When a Zn atom (neighbours O at 1.86, 1.94, 2.14 and 2.17 Å; H at 1.76 Å; nearest metal Zn at 2.87 Å; 1.76 Å from the defect) at interstitial H (charge 0; as H on metal; nearest metals Zn at 1.8 Å, Ga at 3.1 Å, Zn at 3.2 Å, In at 3.2 Å and In at 3.3 Å) in amorphous InGaZnO4 with a low mass density of 5.24 g cm⁻³ is calculated with LAK on r2SCAN geometries (remark: a learned potential made the glass; this form is never the stable one in HSE06), the net s spin on the atom (in its PAW sphere) is -0.021 electrons, the net p spin on the atom (in its PAW sphere) is 0.008 electrons and the net d spin on the atom (in its PAW sphere) is 0.088 electrons.